Simulation summary

crystal  symmetry  system  method  result
Ti₄InGeN₂ (112̄0) surface  P6̄m2  4.5 Å thick  vdW-DF3-opt1  D(E) averaged from about 0.2 eV below to about 0.2 eV above E_F 0.754 states/eV per atom
RaMnN3  Cmcm  neutral Ra vacancy, 30-atom cell  PBEsol  average outward displacement of the defect's nearest neighbors 0.053 angstrom; maximum atomic displacement in the host lattice 0.376 angstrom
ordered NaAlS₀.₅Se₁.₅  C2  Sb substituting for S, substitution level 1/6  DD-r²SCANH  calculated energy separation between the highest filled and lowest empty states 2.364 eV; net spin magnetic moment per cell 1 μ_B; highest spin moment of any atom 0.530 μ_B
HfSnS2Se2  P-3m1  Bi substituting for Sn, 1 in 4  r²SCAN+D3(BJ)  unit-cell parameter a 3.728 angstrom; c 12.16 angstrom; average nearest-neighbor distance at the 6-coordinate dopant site 2.715 angstrom; relative variation of the volume per atom 1.878 %